Calculated properties

When Ce2N2Cl5 (space group Cmmm) is calculated with r²SCAN, the maximum first-shell Ce–neighbour separation r_max is 2.034 Å.

We ran r²SCAN on CeRu2CP (space group Cmcm) (+2.25% biaxial strain in the (001) plane) and found that its maximum first-shell Ce–neighbour separation r_max is 2.685 Å and its strain along the (001) plane normal is -1.809 %.